AgIn₃As₂Te₂ (P4̄m2)
functional: HSE06
calculated energy band gap: 0.36 eV

NdAgOS (P4/nmm)
functional: HSE06
remark: 4f levels left out
calculated energy band gap: 2.24 eV

ordered AuIn₀.₅Ga₀.₅O₂ (P3̄m1)
functional: HSE06
calculated energy band gap: 0.94 eV

Y₂SeO₆ (P2₁2₁2₁)
functional: DD-RSH-CAM with spin-orbit coupling
calculated energy band gap: 6.20 eV

Cu₂Al (P6₃/mmc)
functional: r2SCAN
calculated energy band gap: 0.00 eV

Hf(CN₂)₂ (Pbcn), start: HSE06
functional: G0W0 from HSE06 with spin-orbit coupling
calculated energy band gap: 5.01 eV

KTiTaO5 (Pnma)
functional: r2SCANh
calculated energy band gap: 4.52 eV

Pd₆Ag₂S (Fm3̄m)
functional: HSE06
calculated energy band gap: 0.00 eV

rock salt PbSe (Fm3̄m)
functional: HSE06 with spin-orbit coupling
calculated energy band gap: 0.15 eV
experimental value: band gap = 0.28 eV (300 K)

AuTaO₄ (P1̄)
functional: r2SCAN+U
calculated energy band gap: 1.54 eV

InPO₄ (Pnma)
functional: HSE06
calculated energy band gap: 4.88 eV
experimental value: InPO4 (Cmcm): band gap = 3.8 eV

LiMn₆O₁₂ (P1)
functional: HSE06
calculated energy band gap: 1.58 eV

Ba₃Ti₃O₆(BO₃)₂ (P6̄2m)
functional: DD-r2SCANH with spin-orbit coupling
calculated energy band gap: 4.49 eV

PbGd2Se4 (P2/m)
functional: r2SCAN
calculated energy band gap: 1.93 eV

SnTaS2 (P63/mmc)
functional: PBEsol
calculated energy band gap: 0.00 eV
experimental value: band gap = 0 eV (a metal, no gap)

MgCoF6 (R-3)
functional: HSEsol
calculated energy band gap: 3.09 eV

K₂MnBr₅ (I4mm)
functional: HSE06
calculated energy band gap: 1.25 eV

ordered ZnGeAs₁.₅P₀.₅ (C2)
functional: HSE06
calculated energy band gap: 1.43 eV

Ca2TmTaO6 (Imm2)
functional: HSE06
remark: 4f levels left out
calculated energy band gap: 5.00 eV

Sc2SnTe4 (C2/m)
functional: G0W0 with spin-orbit coupling
calculated energy band gap: 0.59 eV

HfSnO₄ (Cmmm)
functional: G0W0 with spin-orbit coupling
calculated energy band gap: 4.69 eV

KZnBe₃F₉ (P6̄c2)
functional: HSE06
calculated energy band gap: 8.82 eV

beta-NaAlO₂
functional: HSE06
calculated energy band gap: 5.75 eV

CuTiPS5 (P-1)
functional: r2SCAN
calculated energy band gap: 0.75 eV

Ag₄Mo₅O₁₇ (P1̄)
functional: HSE06
calculated energy band gap: 3.30 eV

Sc3S (Cmcm)
functional: r2SCAN
calculated energy band gap: 0.00 eV

Cu2ZnSnTe2Se2 (P1)
functional: HSE06
calculated energy band gap: 0.72 eV

Ba₂Nb₂O₇ (P1̄)
functional: G0W0 with spin-orbit coupling
calculated energy band gap: 6.93 eV

V₄FeGa (C2/m)
functional: r2SCAN
calculated energy band gap: 0.00 eV

ordered Hg₀.₄Cd₀.₄Zn₀.₂Te (I4̄m2)
functional: HSE06
calculated energy band gap: 0.88 eV

SrAl2Se4 (Cccm)
functional: evGW0
calculated energy band gap: 4.96 eV

ordered CuGaSe₁.₅S₀.₅ (C2)
functional: HSE06
calculated energy band gap: 1.60 eV
experimental value: CuGaSe1.5S0.5 (alloy, I-42d): optical gap = 1.67 eV (absorption)